| Formula | Symmetry | Case | Theory | Remark | net magnetization [μ_B/atom] |
|---|---|---|---|---|---|
| PtCo2Fe | I-4m2, no. 119 | (100) surface plane, 3.6 Å slab | r2SCAN meta-GGA | - | 1.9 |
| Fe4Mn | Fmmm, no. 69 | - | r2SCAN meta-GGA | - | 2.0 |
| Pd2Pt3Fe4 | C2/m, no. 12 | - | HSE06 hybrid DFT | - | 1.7 |
| Co2AgCu | R3m | (11-20) surface, 3.9 Å film | HSE06 hybrid DFT | doubtful: the run may have ended in a false, metastable or unconverged electronic or spin state | 1.0 |
| Rh3Mn2Sb | P-3m1, no. 164 | (10-10) surface plane, 15.0 Å slab | HSE06 hybrid DFT | - | 1.6 |
| Sn6Au2Mn | Immm, no. 71 | - | DFT (PBEsol) | - | 0.3 |
| CrZr2N3 | Immm, no. 71 | (001) surface plane, 9.3 Å slab | r2SCAN meta-GGA | - | 0.5 |
| Ga2Ir3Fe | P4/mmm, no. 123 | (101) surface plane, 5.7 Å slab | HSE06 hybrid DFT | - | 0.7 |